Crystal, Space group, Method, Result
C4H5NO4Se, P-1, rVV10, density 2.213 g/cm³; average nearest-neighbor distance 1.253 Å; a-axis lattice constant 6.586 Å; unit cell dimension b 7.480 Å; unit-cell edge length c 7.525 Å; average Se-site bond length (2 nearest neighbors) 1.630 Å
Be2HgSSe2, Cmc21, GGA-PBEsol, density 5.925 g/cm³; average nearest-neighbor distance 2.210 Å; a-axis lattice constant 11.20 Å; unit cell dimension b 6.569 Å; unit-cell edge length c 6.226 Å; average Be-site bond length (4 nearest neighbors) 2.201 Å
Hg2PbBi5, Cm, GGA-PBEsol, density 11.77 g/cm³; average nearest-neighbor distance 3.117 Å; a-axis lattice constant 9.712 Å; unit cell dimension b 8.877 Å; unit-cell edge length c 6.905 Å; lattice angle β of the conventional cell 128.4 degrees
2H-VTe2, -, r2SCAN+rVV10, density 6.472 g/cm³; average nearest-neighbor distance 2.709 Å; a-axis lattice constant 3.609 Å; unit-cell edge length c 13.93 Å; minimum nearest-neighbour distance for V 2.709 Å